When BaPdF4 [I4/mcm] is calculated with HSE06, the calculated direct gap E_g^dir is 3.83 eV, the ρ is 5.05 g/cm^3 and the energy relative to competing phases is -25 meV atom⁻¹. When it is measured, the density is 5.16 g/cm³ (KBrF4 type, X-ray).
We ran r²SCAN on a neutral lead vacancy defect in minium (Pb₃O₄) and found that its M_tot(with vacancy) − M_tot(pristine) is 0.00 μ_B.
We ran r²SCAN on Y₃CdN [Imma] and found that its ρ is 5.85 g/cm^3, its energy relative to competing phases is -57 meV atom⁻¹, its energy of cohesion is 4.66 eV per atom and its Fermi-level density of states is 0.12 per eV per atom.
We ran G0W0 from r2SCAN on Mg₂Ga₂O₅ [Ima2] and found that its calculated G0W0 band gap is 4.68 eV.